When ZrCl4 in P2/c is calculated with r²SCAN+rVV10, the Zr 4d PDOS per atom integrated over occupied states is 2.4, the Cl 3p PDOS per atom integrated over occupied states is 5.3 and the Cl 3p-band center vs. VBM (occupied states) is -1.48 eV.

When KNd(CO3)2 in Pmn2_1 is calculated with r2SCAN, the O 2p PDOS per atom integrated over occupied states is 4.7 and the O 2p-band center vs. VBM (occupied states) is -3.04 eV.

When BaBi(BF4)F6 in Pnma is calculated with r2SCAN, the B 2p PDOS per atom integrated over occupied states is 0.8, the B 2p-band center vs. VBM (occupied states) is -3.99 eV, the F 2p PDOS per atom integrated over occupied states is 5.6 and the F 2p-band center vs. VBM (occupied states) is -1.65 eV.

When CuAu4Al2 in R-3m is calculated with r2SCAN, the Cu 3d PDOS per atom integrated over occupied states is 9.8, the barycentre of the filled part of the Cu 3d band referenced to the Fermi energy is -2.92 eV, the Au 5d PDOS per atom integrated over occupied states is 9.7, the barycentre of the filled part of the Au 5d band referenced to the Fermi energy is -5.30 eV, the Al 3p PDOS per atom integrated over occupied states is 2.6 and the barycentre of the filled part of the Al 3p band referenced to the Fermi energy is -4.30 eV.

We ran r2SCAN on TaNbRhAu in P4mm and found that its Ta 5d PDOS per atom integrated over occupied states is 3.8, its barycentre of the filled part of the Ta 5d band referenced to the Fermi energy is -2.85 eV, its Nb 4d PDOS per atom integrated over occupied states is 4.3, its barycentre of the filled part of the Nb 4d band referenced to the Fermi energy is -2.58 eV, its Rh 4d PDOS per atom integrated over occupied states is 8.3 and its barycentre of the filled part of the Rh 4d band referenced to the Fermi energy is -2.92 eV.

We ran r2SCAN on Gd3Ag3GeSi2 in P-62m and found that its Ge 4s PDOS per atom integrated over occupied states is 1.5, its barycentre of the filled part of the Ge 4s band referenced to the Fermi energy is -8.54 eV, its Ge 4p PDOS per atom integrated over occupied states is 3.3, its barycentre of the filled part of the Ge 4p band referenced to the Fermi energy is -2.44 eV, its Si 3p PDOS per atom integrated over occupied states is 3.2 and its barycentre of the filled part of the Si 3p band referenced to the Fermi energy is -2.27 eV.

We ran r2SCAN on Sr7NbSi2N9 in P2_1/m and found that its Nb 4d PDOS per atom integrated over occupied states is 3.1, its Nb 4d-band center vs. VBM (occupied states) is -2.74 eV, its Si 3p PDOS per atom integrated over occupied states is 1.1, its Si 3p-band center vs. VBM (occupied states) is -3.89 eV, its N 2p PDOS per atom integrated over occupied states is 4.6 and its N 2p-band center vs. VBM (occupied states) is -2.00 eV.

We ran r²SCAN+U on Ba2MgMo4(P2O7)4 in P1 and found that its Ba 5p PDOS per atom integrated over occupied states is 6.0, its Ba 5p-band center vs. VBM (occupied states) is -12.84 eV, its Mo 4d PDOS per atom integrated over occupied states is 4.2, its Mo 4d-band center vs. VBM (occupied states) is -2.69 eV, its P 3p PDOS per atom integrated over occupied states is 1.0 and its P 3p-band center vs. VBM (occupied states) is -7.26 eV.

We ran r2SCAN on Hf9W4As in P63/mmc and found that its As 4p PDOS per atom integrated over occupied states is 3.8 and its barycentre of the filled part of the As 4p band referenced to the Fermi energy is -4.37 eV.

We ran r2SCAN on BiTaO4 in Cm and found that its Bi 6s PDOS per atom integrated over occupied states is 1.7, its Bi 6s-band center vs. VBM (occupied states) is -8.11 eV, its Bi 6p PDOS per atom integrated over occupied states is 1.3, its Bi 6p-band center vs. VBM (occupied states) is -3.48 eV, its Ta 5d PDOS per atom integrated over occupied states is 2.3 and its Ta 5d-band center vs. VBM (occupied states) is -3.85 eV.

When NaAgO in I4/mmm is calculated with r2SCAN, the Ag 4d PDOS per atom integrated over occupied states is 9.7, the Ag 4d-band center vs. VBM (occupied states) is -3.28 eV, the O 2p PDOS per atom integrated over occupied states is 5.2 and the O 2p-band center vs. VBM (occupied states) is -2.42 eV.

When UCo2Si2 in I4/mmm is calculated with r2SCAN, the Si 3p PDOS per atom integrated over occupied states is 2.8 and the barycentre of the filled part of the Si 3p band referenced to the Fermi energy is -3.56 eV.

We ran r2SCAN on Rb3Li2PdF9 in P-3m1 and found that its Rb 4p PDOS per atom integrated over occupied states is 6.0, its Rb 4p-band center vs. VBM (occupied states) is -7.25 eV, its Pd 4d PDOS per atom integrated over occupied states is 7.6, its Pd 4d-band center vs. VBM (occupied states) is -3.63 eV, its F 2p PDOS per atom integrated over occupied states is 5.7 and its F 2p-band center vs. VBM (occupied states) is -1.96 eV.

We ran r2SCAN on Na2PdIn8 in P4/mmm and found that its Pd 4d PDOS per atom integrated over occupied states is 9.3, its barycentre of the filled part of the Pd 4d band referenced to the Fermi energy is -3.55 eV, its In 5s PDOS per atom integrated over occupied states is 1.2, its barycentre of the filled part of the In 5s band referenced to the Fermi energy is -5.18 eV, its In 5p PDOS per atom integrated over occupied states is 2.0 and its barycentre of the filled part of the In 5p band referenced to the Fermi energy is -3.08 eV.

When Mg2GaNbN4 in Pmn21 is calculated with r2SCAN, the Ga 4s PDOS per atom integrated over occupied states is 0.8, the Ga 4s-band center vs. VBM (occupied states) is -7.75 eV, the Ga 4p PDOS per atom integrated over occupied states is 1.0, the Ga 4p-band center vs. VBM (occupied states) is -2.94 eV, the Nb 4d PDOS per atom integrated over occupied states is 3.0 and the Nb 4d-band center vs. VBM (occupied states) is -2.71 eV.

We ran r2SCAN on Li2GaBO4 in I-4 and found that its O 2p PDOS per atom integrated over occupied states is 5.0 and its O 2p-band center vs. VBM (occupied states) is -2.20 eV.